Calculated properties

At the DFT (LDA) level, Ta3In intermetallic in P4/mmm (uniaxially strained by +1.6% along [001]) shows a cell volume per atom of 18.0 Å3/atom.
According to HISS, IrAl5 intermetallic in Pmmm (biaxial ε_∥ = +0.8%, (010) plane) has a cell volume per atom of 15.0 Å3/atom.